{"formula": "RuTi", "sg": "Pm-3m", "case": "Mg migration by the vacancy mechanism, on Ti's site, paired with a vacancy of Ti", "xc": "optB86b-vdW on r2SCAN geometries", "remark": "the same calculation in r2SCAN missed its lab check; may not be converged with the cell's size; an upper bound", "activation energy of diffusion at a fixed vacancy concentration [eV]": 2.92}
{"formula": "V2N", "sg": "P-31m", "case": "vacancy-mediated calcium diffusion, V-site substitutional–vacancy pair, vacancy also on the V site", "xc": "RPBE on r2SCAN geometries", "remark": "the same calculation in r2SCAN missed its lab check", "activation energy of diffusion at a fixed vacancy concentration [eV]": 2.08}
{"formula": "AlOs", "sg": "Pm-3m", "case": "vacancy-mediated indium diffusion, Os-site substitutional–vacancy pair, vacancy also on the Os site", "xc": "optB86b-vdW on r2SCAN geometries", "remark": "the same calculation in r2SCAN missed its lab check; an upper bound", "activation energy of diffusion at a fixed vacancy concentration [eV]": 2.71}
{"formula": "IrAl", "sg": "Pm-3m", "case": "Co migration by the vacancy mechanism, on Ir's site, paired with a vacancy of Ir", "xc": "PBEsol on r2SCAN geometries", "remark": "the same calculation in r2SCAN missed its lab check; may not be converged with the cell's size; an upper bound", "activation energy of diffusion at a fixed vacancy concentration [eV]": 4.70}